Simulation summary

Task: estimate the SCAN result for CsRbTeI6 (F-43m) (+4.5% uniaxial deformation along [001], cell otherwise fixed).
Answer: CBM effective mass 0.28 m0

Task: estimate the LDA result for ZnZrI6 (R3) (shear strain of +3% between the [11-20] and [1-100] directions) (remark: doubtful).
Answer: CBM effective mass 0.55 m0

Q: What does PBEsol give for monoclinic tungstia (P21/c) (+2% uniaxial deformation along [010], cell otherwise fixed) (remark: doubtful)?
A: The CBM effective mass is 0.39 m0.
In the lab, unstrained WO3 (P21/c) shows an electron mass of 0.9 m_e (298 K, approximate value).

Q: What does LDA give for Sn7ZnO8 (Cm) (+1% uniaxial strain parallel to [100])?
A: The CBM effective mass is 0.46 m0.

Q: What does r2SCAN give for Y2InGaO6 (P-6m2) (-1% uniaxial strain parallel to [11-20])?
A: The CBM effective mass is 0.41 m0.

Q: What does AM05 give for barium metatitanate (BaTiO3) (I4/m) (remark: doubtful)?
A: The CBM effective mass is 2.19 m0.
Measurements on BaTiO3 (P4mm) find an electron mass of 6.5 m_e.

Task: estimate the PBEsol result for lithium digermanate (Li2Ge2O5) (Ccc2).
Answer: CBM effective mass 0.50 m0

Task: estimate the r2SCAN result for an atomically thin sheet of In6Se5S (uniaxial strain ε_xx = +1%, x ∥ shortest lattice vector).
Answer: CBM effective mass 0.20 m0

Q: What does rVV10 give for SnPbBr4 (P2/m)?
A: The CBM effective mass is 0.37 m0.

Q: What does SCAN give for thallium fluorosilicate (Tl2SiF6) (Fm-3m)?
A: The CBM effective mass is 0.55 m0.

Q: What does PBE give for PbAsO3 (Fm-3m)?
A: The CBM effective mass is 0.23 m0.

Task: estimate the PBE result for MgSnAl4O8 (C2/m).
Answer: CBM effective mass 0.62 m0